First-principles data

hybrid DFT (HSE06) run on cubic CsBaHgBi (F-43m), at the lattice parameters of RbBaHgBi finished: mean nearest-neighbour (NN) spacing = 3.719 Å, average distance from the Cs site to its 8 nearest neighbors = 3.719 Å